PBEsol predicts that a (11-20) film of Ge3C (about 7 Å thick ({110} on the underlying cubic axes), with Si for the outermost Ge) has a WF of 4.64 eV.
r²SCAN gives Sn substituting for Ga (site 3 of 6) in InGa3N4 (P3m1) (1 in 18) a substitutional energy of 2.56 eV.
PET-OMat-S (machine-learned potential) predicts that neutral Cu in an interstitial position in sodium manganese tin selenide (Na₂MnSnSe₄) (P-4) (32-atom cell, from the pure elements) has a formation energy of 0.86 eV.
PBEsol gives a Bi dopant on a Sn site (site 4 of 5) in Ge₂Si₇Sn₇ (P2) (1 in 14) a substitutional energy of 0.99 eV.
HSE06 predicts that BBaF₅(1 0 0) (Pmn2₁) (7.4 Å film) has a calculated Eg of 8.12 eV.
M06-SX predicts that neutral H in an interstitial position in BaSrGa₂Al₂ intermetallic (P4mm) (24-atom cell) has an electronic density of states near the Fermi level (within about 0.4 eV) of 0.210 states/eV per atom.
r²SCAN gives an Ag dopant on a Mg site in half-Heusler CuMgSb (25% Ag) an electronic density of states near the Fermi level (within about 0.4 eV) of 0.207 states/eV per atom.
WC predicts that Mg substituting for Na in monoclinic NaOH (P21/m) (1 in 8) (remark: doubtful) has a net spin magnetic moment per cell of 0.125 μB and a maximum spin magnetic moment on a single atom of 0.001 μB.